rhombohedral lanthanum scandate [R-3c] | SCAN | reciprocal of the direction-averaged inverse hole effective mass 0.865 m0
KLiTa2O6 [Pmm2] | GGA-PBEsol (remark: doubtful) | reciprocal of the direction-averaged inverse hole effective mass 1.632 m0
rhombohedral InN2Sc [R-3m] | LDA | reciprocal of the direction-averaged inverse hole effective mass 0.395 m0
trigonal Au2BiGaO4 [P-3m1] | vdW-DF-cx (remark: doubtful: the gap is so narrow that the bands may be inverted) | reciprocal of the direction-averaged inverse hole effective mass 0.516 m0
rhombohedral CdMgO6Sn2 [R3], uniaxial strain ∥ [0001]: +4.5% | r²SCAN | reciprocal of the direction-averaged inverse hole effective mass 2.146 m0 | E_strain 11.98 meV per atom | uniaxial stress (tension positive) 7.326 GPa
high quartz (silicon dioxide) | r²SCAN (remark: doubtful) | reciprocal of the direction-averaged inverse hole effective mass 2.768 m0
orthorhombic Al2AsSb [Pmn21], uniaxial strain ∥ [010]: -1.5% | GGA-PBEsol | reciprocal of the direction-averaged inverse hole effective mass 0.321 m0 | E_strain 1.722 meV per atom | uniaxial stress (tension positive) -1.400 GPa
KScZr2O6 [Amm2] | LDA | reciprocal of the direction-averaged inverse hole effective mass 1.792 m0
tetragonal Ge2O6TiZr [P4mm] | mBJ | reciprocal of the direction-averaged inverse hole effective mass 0.794 m0
orthorhombic BeCdSSe [Pmm2] | r²SCAN | reciprocal of the direction-averaged inverse hole effective mass 0.404 m0
orthorhombic AlGaN2 [Pmn21] | LDA | reciprocal of the direction-averaged inverse hole effective mass 0.614 m0
tetragonal HfO6Pb2Ti [P4/mmm] | GGA-PBE | reciprocal of the direction-averaged inverse hole effective mass 0.467 m0 | Hill shear modulus 87.04 GPa | aggregate Young's modulus Y (VRH) 222.4 GPa | second-order elastic constant C11 283.9 GPa | second-order elastic constant C12 118.6 GPa